{"formula": "amorphous Ga-Zn oxide (Ga:Zn = 1:1)", "case": "O atom (bonded to 1 Ga and 3 Zn; 3.07 Å from the defect) at interstitial H (charge +1; as a hydroxyl; nearest metals Ga at 2.4 Å, Zn at 2.6 Å, Zn at 2.6 Å, Ga at 2.6 Å and Zn at 2.7 Å)", "xc": "LAK on r2SCAN geometries", "remark": "such values missed their lab check; a learned potential made the glass", "¹⁷O quadrupolar coupling constant C_Q [MHz]": 1.97}
{"formula": "hafnium at the commensurate interface between Cu(111) and the Ta-terminated (0001) surface of trigonal Ta2N", "case": "most stable site, one solute atom per 0.72 nm², matched at 13:9 surface cells, rotated by 13.9°, Ta2N strained by -1.2% and -1.2%", "xc": "r2SCAN", "remark": "an idealized interface, with no sites tried inside the Ta2N", "solute-to-nearest-Cu distance for the Hf solute [angstrom]": 2.61, "net atomic charge of the Hf solute (Bader) [e]": 1.56, "local magnetic moment of the Hf solute from Hirshfeld analysis [Bohr magnetons]": 0.00, "Hf solute Voronoi volume [Å3]": 13.0}
{"formula": "α-cristobalite SiO2(101) with 4.9 Q3 silanols (single Si-OH) per nm²", "case": "reaction O-Ni(acac)* + H2O → O-Ni(OH)* + Hacac (co-reactant's ligand exchange; following O-H* + Ni(acac)2 → O-Ni(acac)* + Hacac; the grafted Ni is bonded to one O and one OH of the surface), 1.63 nm² cell", "xc": "RPBE//r2SCAN+rVV10", "remark": "r2SCAN+rVV10 missed its lab check on barriers; its electronic state is in doubt; the saddle may be that of another motion", "reverse barrier from the adsorbed products [eV]": 0.55}
{"formula": "CdTe", "sg": "No. 216", "case": "N_Te substitutional defect at a 30° Shockley partial with Te core, Burgers vector 1/6⟨112⟩, line along ⟨110⟩, glide plane (111), lowest core structure found, one defect per 18.5 Å of line", "xc": "dielectric-dependent r2SCAN hybrid on r2SCAN geometries", "remark": "the same calculation in r2SCAN missed its lab check in Si; includes the potential of a charged line, which depends on the cell", "binding energy to the dislocation, positive if they attract, Fermi level 57% of the way up the gap, charge +1 at the core and -1 in the bulk [eV]": 0.25}
{"formula": "ZnO", "case": "substitutional Se impurity at the O site (Se_O), in its lowest form at each charge", "xc": "HSE06", "remark": "a charge isn't stable at this strain; not checked against measurements", "E_f(strained) − E_f(unstrained) for q = +1 at EF = E_VBM, hydrostatic ΔV/V0 = -1.5% [meV]": 238, "E_f(strained) − E_f(unstrained) for q = +1 at EF = E_VBM, hydrostatic ΔV/V0 = +1.5% [meV]": -232, "strain-induced shift in formation energy under +2% in-plane biaxial strain on (001), q = +1, EF = E_VBM [meV]": -464, "strain-induced shift in formation energy for the lowest-energy defect orientation, uniaxial stress along [100], +1% strain, q = +1, EF = E_VBM [meV]": -50}
{"formula": "Si dangling bond back-bonded to three Si atoms near the HfO2/Si(001) interface", "case": "0.6 Å into the Si from interface 1, the upper (001) face of Si against HfO2, total charge 0, reaction: Si-H + HF → Si-F + H2", "xc": "r2SCAN + harmonic transition-state theory", "remark": "one path at one site in one model; only H's modes are counted, with one too many at the saddle; no tunnelling; not checked against measurements", "factor by which the forward reaction is faster with hydrogen than with deuterium at 125 °C": 1.5, "factor by which the forward reaction is faster with hydrogen than with deuterium at 400 °C": 1.2, "reverse H/D kinetic isotope effect at 125 °C": 1.1, "reverse H/D kinetic isotope effect at 400 °C": 1.1}
{"formula": "gaseous SnHI2", "case": "name: hydridodiiodotin", "xc": "binary-encounter-Bethe (BEB) theory on Hartree-Fock orbitals with an ωB97M-V threshold", "remark": "this method missed its lab check", "peak electron-impact total ionization cross section (TICS) [Å²]": 15.0}
{"formula": "the gas-phase ion-pair formation e⁻ + Pt(OH)(Me-amd) → Pt(OH)⁻ + Me-amd⁺ (rearranged) + e⁻", "case": "Me-amd: N,N'-dimethylacetamidinato", "xc": "r2SCAN-D4//ωB97X-D3(BJ)", "remark": "not checked against measurements", "0 K thermochemical threshold energy [eV]": 10.33}
{"formula": "reaction HCOOH* → HCO* + OH* on Ru(0001) precovered with 1.9 (MeCp) per nm²", "case": "1.59 nm² cell", "xc": "harmonic transition-state theory on rev-vdW-DF2", "remark": "this method missed its lab check on clean surfaces' barriers; an adsorbed state may be short-lived", "300 °C reverse rate constant per site at unit coverages, log10(k/s⁻¹)": 3.8}
{"formula": "the reaction NiCp2* → Ni(cyclo[CCHCHCHCH])(Cp)* + H* on Ni/Si-terminated NiSi(111) precovered with 5.2 Cl per nm²", "case": "1.54 nm² cell", "xc": "harmonic transition-state theory on RPBE//rev-vdW-DF2", "remark": "the layer rearranges into a higher form than its reference, and a lower one may exist; the search may have missed a lower arrangement of the layer; any barrier to entering the layer is left out; may be too fast, as any rise to the separated fragments isn't counted", "log10 of the probability of reaction per impinging gas molecule at 300 °C, provided the layer does not block it": -19.6}
{"formula": "zircon (ZrSiO4)", "case": "P-Al pair (P_Si–Al_Si), charge 0", "xc": "r2SCAN", "QTAIM charge of a single O atom 1.8 Å away from the defect centre [e]": -1.49, "QTAIM charge of a single O atom 1.9 Å away from the defect centre [e]": -1.42, "average Bader charge of 2 O atoms 2.0 Å from the defect center [e]": -1.49, "average Bader charge of 2 O atoms 2.1 Å from the defect center [e]": -1.42, "average Bader charge of 2 Zr atoms 2.8 Å from the defect center [e]": 2.74, "QTAIM charge of a single O atom 3.3 Å away from the defect centre [e]": -1.49}
{"formula": "BiSbTe3", "sg": "P2/m", "case": "Co on Bi's site, an ordered alloy", "xc": "r2SCAN+rVV10 with HSE06 band edges", "remark": "an unsure finite-size correction; a charge may not be stable; this method missed its lab check on levels", "zero-phonon line for hole capture in charge state -2 [eV]": 0.41, "lattice relaxation energy for hole capture by the -2 charge state [eV]": 0.07, "full width at half maximum of the emission band at room temperature for hole capture at charge -2 [eV]": 0.14}
{"formula": "hydroxyl-covered (0001) plane of α-phase Al2O3 with 15.3 × 10¹⁴ bridging OH groups per cm²", "case": "ordered monolayer of the aminosilane C16H34F3NSi (O-H* + R-SiMe2(NMe2) → O-SiMe2R* + HNMe2, R = 12,12,12-trifluorododecyl), 2.56 molecules per nm², 2 per cell", "xc": "r2SCAN+rVV10 on rev-vdW-DF2 geometries", "remark": "this kind of calculation missed its lab check; such changes were mostly too negative", "WF shift vs. uncoated substrate (flat-band vacuum-level step) [eV]": 1.81}
{"formula": "substitutional C on the Si site near the SiO2/4H-SiC(1-100) interface", "case": "5.8 Å into the amorphous SiO2 from interface 1, at a site bonded to 4 O", "xc": "HSE06", "remark": "one site in one model", "spin-only total magnetic moment of the supercell, charge state 0 [Bohr magnetons]": 0.00, "C–O bond length, the shortest bond of the C atom, in charge state 0 [angstrom]": 1.197, "intrinsic atomic orbital charge, C atom, q = 0 [e]": 0.75}
{"formula": "diffusion of the pair of substitutional Ru and a vacancy on Cu sites along the (112)[1-10] symmetric tilt grain boundary in θ-CuAl2", "xc": "PBEsol", "remark": "not checked against measurements", "E_seg relative to the same defect in bulk CuAl2 (negative = bound) [eV]": -1.54}
{"formula": "isolated silver adatom on the (111) surface of platinum subjected to 1.5% tensile biaxial strain", "xc": "transition-state theory on RPBE with PBEsol's prefactor", "remark": "not checked against measurements; only a scale, as the barrier is under 3 kT", "single-path hopping rate in the most favourable direction at 250 °C [s⁻¹]": 1.5e+11, "single-path hopping rate in the most favourable direction at 400 °C [s⁻¹]": 2.6e+11}
{"formula": "a-In-Zn-O (cation ratio In:Zn = 1:3)", "case": "Zn atom (bonded to 4 O; 2.93 Å from the defect) at an O vacancy (charge +2; the missing O was bonded to 2 In and 2 Zn; nearest metals Zn at 2.3 Å, Zn at 2.4 Å, In at 2.5 Å, In at 2.6 Å and Zn at 2.9 Å)", "xc": "LAK on r2SCAN geometries", "remark": "such values missed their lab check; a learned potential made the glass; the sign means little, as η is near 1", "nuclear quadrupole coupling constant C_Q of ⁶⁷Zn [MHz]": -19.7}
{"formula": "Ni", "sg": "No. 225", "case": "unsupported nanowire of diameter 0.56 nm with its axis along [111], made, 14 atoms per repeat, 300 K, current along the wire", "xc": "r2SCAN on rescaled PBEsol geometries", "remark": "not checked against measurements; a lower magnetic state may have been missed; very sensitive to the Fermi level", "conductance in the ballistic limit (Fermi energy shifted by -0.2 eV) [G₀]": 1.69, "conductance in the ballistic limit (Fermi energy shifted by -0.1 eV) [G₀]": 1.40, "conductance in the ballistic limit (Fermi energy shifted by +0.1 eV) [G₀]": 3.02, "conductance in the ballistic limit (Fermi energy shifted by +0.2 eV) [G₀]": 3.05}
{"formula": "zinc-blende GaAs", "sg": "F-43m", "case": "Si on As's site next to a vacancy of As, net spin 1 μB at charge -1 and 0 μB at charge -2, in a metastable form at charge -1", "xc": "DD-r2SCAN + one-dimensional multiphonon theory with HSE06 coupling", "remark": "one charge is never the lowest (negative U); the pair isn't bound at some charges; one vibration describes it poorly; such values missed their lab check badly, and real capture can be far faster", "direct NMP electron capture cross section, 300 K, charge state -1 [cm²]": 1.3e-15}
{"formula": "InGaZnO4 in the amorphous phase", "case": "15 O atoms (those within 4 Å of the defect) at an O vacancy holding one H (charge -1; as H on metal; the missing O was bonded to 2 In, 1 Ga and 1 Zn; nearest metals In at 1.8 Å, Zn at 1.9 Å, Ga at 2.3 Å, In at 2.6 Å and Zn at 3.0 Å)", "xc": "r2SCAN", "remark": "not checked against measurements; a learned potential made the glass; it may ionize in a larger cell; metals trap two of the electrons, and in HSE06 such forms are almost never as stable as charge +1; without the cell's charged background, about 0.2 eV higher per unit of positive charge", "average O 1s XPS binding-energy shift (initial-state approximation, referenced to the same atoms without the defect) [eV]": -0.14}
{"formula": "step SiIN(CH3)2* → N(CH3)2* + SiI* on the tetragonal polymorph of MoSi2, (110) facet, Mo/Si-terminated", "xc": "r2SCAN+rVV10//rev-vdW-DF2", "remark": "not checked against measurements; an adsorbate has partly split", "reaction energy with each species adsorbed separately [eV]": 0.33}
{"formula": "CoSi", "sg": "No. 198", "case": "unsupported (111) film with a thickness of 0.76 nm, made, 12 atomic layers, unlike faces with the top one Co-terminated and cut 0.71 Å above the next Si layer, with 3 F atoms/nm² adsorbed in an ordered layer on the top face, 300 K, current along [10-1]", "xc": "PBEsol on rescaled r2SCAN geometries", "remark": "not checked against measurements; functionals differ widely on its moments", "width-normalised ballistic conductance for a chemical potential shift of -0.2 eV [G₀/nm]": 3.26, "width-normalised ballistic conductance for a chemical potential shift of -0.1 eV [G₀/nm]": 3.58, "width-normalised ballistic conductance for a chemical potential shift of +0.1 eV [G₀/nm]": 2.60, "width-normalised ballistic conductance for a chemical potential shift of +0.2 eV [G₀/nm]": 2.69}
{"formula": "perovskite (BaZrO3)_8 cell with 1 O missing and Ba occupying 1 of the Zr positions", "case": "lowest arrangement found, stress-free, space group P1, pseudocubic axes a ≤ b ≤ c", "xc": "LDA", "remark": "not checked against measurements", "cell length a [angstrom]": 4.152, "cell length b [angstrom]": 4.184, "unit-cell edge length c [angstrom]": 4.188, "formula unit volume Vfu [Å3]": 72.74, "average M–X–M angle between connected octahedra [degrees]": 165.0, "maximum angular distortion of the unit cell from 90° [degrees]": 0.4}
{"formula": "a single V adatom on monolayer WSe2", "xc": "r2SCAN+rVV10", "remark": "this method missed its lab check on barriers", "hopping diffusion barrier E_hop along the lowest-barrier direction [eV]": 0.443}
{"formula": "monoclinic ZrO2", "sg": "No. 14", "case": "N-La pair (N_O–La_Zr), charge +1, spin 1/2, on the O site with 3 Zr at a mean 2.09 Å, about C1 symmetry, nucleus: O with 3 Zr at 2.08 to 2.17 Å, 2.62 Å from the atom with the most spin", "xc": "HSE06", "integrated p spin density inside the atomic PAW sphere [electrons]": 0.023}
{"formula": "initially clean Ag(111) after adsorption of 1.2 Br atoms per nm²", "case": "0.86 nm² cell", "xc": "r2SCAN+rVV10", "remark": "from a provisional projection", "ICOHP_avg,before of retained Ag–Ag back bonds for surface Ag that ends up bonded to 1 added Br [eV]": -0.62, "avg. ICOHP (Ag–Ag back bonds, intact), after modification, surface Ag bound to 1 added Br [eV]": -0.58}
{"formula": "a-Ga-Zn-O (cation ratio Ga:Zn = 1:2)", "case": "O atom (bonded to 1 Ga and 3 Zn; 3.72 Å from the defect) at interstitial H (charge -1; as a hydroxyl; nearest metals Zn at 2.5 Å, Ga at 2.5 Å, Zn at 2.6 Å, Zn at 2.7 Å and Zn at 3.0 Å)", "xc": "HSE06 on r2SCAN geometries", "remark": "such values missed their lab check; a learned potential made the glass; metals trap two of the electrons, and in HSE06 such forms are almost never as stable as charge +1; includes a lasting rearrangement of the glass", "¹⁷O quadrupolar coupling constant C_Q [MHz]": 2.12}
{"formula": "Al", "sg": "Fm-3m", "case": "I trapped at a vacancy, I next to 12 Al, including the vacancy's formation, I taken from I2 gas", "xc": "r2SCAN", "remark": "not checked against measurements", "heat of solution without zero-point correction [eV]": 3.28, "E_sol (with ZPE) [eV]": 3.29}
{"formula": "O GB diffusion in bcc W (along the Σ3(111)[1-10] STGB)", "xc": "PBEsol", "remark": "the same calculation in r2SCAN missed its lab check", "segregation energy relative to the most stable site in bulk W (negative = favourable) [eV]": -3.56}
{"formula": "hexagonal La2O3", "case": "substitutional Fe impurity at the La site (Fe_La), net spin 4 μB at charge -1 and 3 μB at charge -2", "xc": "r2SCAN", "remark": "it has rearranged away from the named sites; from an extrapolated curve; such values missed their lab check", "reorganisation energy λ for q = -2, starting at the q = -1 equilibrium geometry [eV]": 1.23}
{"formula": "adsorbed Re cluster of size n = 5 on Rh(111)", "case": "lowest form found, unreacted with the surface", "xc": "PBEsol", "remark": "the same calculation in r2SCAN+rVV10 missed its lab check", "average adatom–adatom binding energy per atom of the cluster, isolated-adatom reference (positive = attractive) [eV]": 1.16, "energy cost of splitting off one atom as an isolated adatom [eV]": 1.71, "energy per atom relative to the bulk metal [eV]": 1.54, "energy released per atom on forming the adsorbed cluster from free gas-phase atoms (positive if exothermic) [eV]": 7.25, "dissociation energy into adsorbed 3-atom and 2-atom clusters [eV]": 2.27}
{"formula": "HfSiO4", "sg": "No. 141", "case": "H-Si pair (H_i–Si_Hf), charge 0, spin 1/2, about C1 symmetry, nucleus: O with 1 Si at 1.61 Å and 1 Hf at 2.15 Å, 2.54 Å from the atom with the most spin", "xc": "r2SCAN on HSE06 geometries", "remark": "this charge is never the stable one", "Voronoi spin population of the atom [electrons]": 0.058}